gaseous InCl2(dmp), name: dichloro(3-dimethylaminopropyl)indium; ωB97M-V//ωB97X-D3(BJ); C(2p) character of the hole left by vertical ionisation 50 %; Cl(3p) character of the hole left by vertical ionisation 20 %; N(2p) character of the hole left by vertical ionisation 9 %; H(1s) character of the hole left by vertical ionisation 8 %; In(5p) character of the hole left by vertical ionisation 4 %; root-mean-square radius of the orbital emptied on vertical ionisation 2.2 Å
bare Ru(0001), reaction Ti(NMe2)4 → C8H23N4Ti* + H* (by C-H scission; Ti(NMe2)4 = tetrakis(dimethylamido)titanium) at a full inhibitor layer of acetic acid (bound by AcOH → C2H3O2* + ½ H2; 7.6 per nm²), less one molecule per cell,, 1.57 nm² cell, gas at 10 Pa; transition-state theory on optB88-vdW//r2SCAN+rVV10 (remark: not checked against measurements; a product has no bond to the surface, and might desorb; with estimated vibrations); lg(k_rev/s⁻¹), T = 250 °C 7.5
inverse spinel zinc orthostannate [P4₁22], Sb dopant on a Sn site; HSE06; shortest Sb–O bond length, q = +1 1.96 Å; antimony displacement from the lattice site in the +1 charge state 0.02 Å
HfN [Fm-3m], randomly placed C atoms on N sites, 2.9 per 100 lattice sites, or 6% of the N sites; PBEsol; g(E_F), electronic density of states per atom at the Fermi level 0.32 states/(eV atom)
m-hafnium oxide, F dopant on an O site paired with a F dopant on an O site, charge -1, spin 1/2, on the O site with 3 Hf at a mean 2.08 Å and the O site with 3 Hf at a mean 2.08 Å, about C1 symmetry, nucleus: Hf with 6 O at 2.03 to 2.39 Å and 1 F at 2.33 Å, 3.56 Å from the atom with the most spin; PBEsol on HSE06 geometries; spin-up minus spin-down electron count in the atom's Voronoi cell 0.013 electrons
rutile titanium dioxide, Cu dopant on a Ti site; r²SCAN (remark: the spin is unsure); number of unpaired electrons in the -1 charge state 2; number of unpaired electrons in the -2 charge state 1; number of unpaired electrons in the -3 charge state 0.0; Cu site-projected magnetic moment inside the PAW augmentation sphere, defect charge -1 0.97 μB; Cu site-projected magnetic moment inside the PAW augmentation sphere, defect charge -2 0.67 μB
Ir(111), with a quarter layer of O in fcc hollows (2×2), adsorbed atomic N, coverage 0.98 per nm²; r2SCAN on r2SCAN+rVV10 geometries; work function after adsorption 5.88 eV
complex formed between SiCl(CH₃)₃ and HOSiH₂OSiH₂OH in the gas phase before they react to yield Si(CH₃)₃(OSiH₂OSiH₂OH) and HCl, singlet; second reactant: a molecular model of a pair of neighbouring silanols; surface modeled: silica; ωB97M-V//ωB97X-D3(BJ) (remark: not checked against measurements); relative enthalpy ΔH at 298 K (isolated reactants taken as zero) -27.5 kJ/mol